Simulation summary

tetragonal PbCaN2 (I-42d) | DFT (PBEsol) | lowest zone-center optical phonon frequency (negative if imaginary): 122.0 1/cm